Compound & System & Theory & Remark & Mean I-Cu ICOHP (added I bonded to 3 Cu, in an hcp hollow) [eV] & Mean I-Cu bond order ICOBI (added I bonded to 3 Cu, in an hcp hollow) \\
\hline
Cu(111) surface carrying 6.1 adsorbed iodine atoms per nm², with no termination before adsorption & periodic surface cell, 0.66 nm² in area & r2SCAN+rVV10 & from a provisional projection & -1.16 & 0.19 \\